When Sr2ZrSnS6 (space group P-3m1) is calculated with DFT-PBEsol, the average volume per atom is 23.8 Å³/atom.